DFT-PBEsol predicts that ZrSiC<sub>2</sub> (Pmn2<sub>1</sub>, orthorhombic) has a ΔE<sub>f</sub> of -0.21 eV/atom. PET-OMat-S (machine-learned potential) predicts that Co<sub>2</sub>NiAl<sub>3</sub> (C2/m, monoclinic) has a ΔE<sub>f</sub> of -0.42 eV/atom. EAM (force field) predicts that Ta2FeCoPt4 (Cmmm) has a B<sub>0</sub> of 227 GPa. PET-OMat-S (machine-learned potential) predicts that ordered SrAuGe<sub>0.5</sub>Si<sub>0.5</sub> (P4mm, tetragonal) has a B<sub>0</sub> of 43 GPa. DFT (LDA) predicts that TiIrAl5 (P4/mmm) has a volume of 15.7 Å³/atom. DFT-r2SCAN predicts that SrAu<sub>2</sub>Ga (R-3m, rhombohedral) has an aggregate shear-wave velocity V<sub>S</sub> of 1.578 km s⁻¹ and a Θ<sub>D</sub> (elastic) of 183.3 K. rVV10 predicts that LuScCCl<sub>2</sub> (P2/m, monoclinic) (remark: doubtful: it relaxed to a cell whose proportions differ from the given one's by over 8%) has a conduction-band effective mass of 0.56 mₑ. DFT-HSE06 predicts that chalcopyrite copper gallium telluride (I-42d, tetragonal) (+3% uniaxial strain along [110], other dimensions held) has a computed E<sub>g</sub> of 1.19 eV. Experimentally, unstrained CuGaTe2 (chalcopyrite, I-42d) has a band gap of 1.23 eV.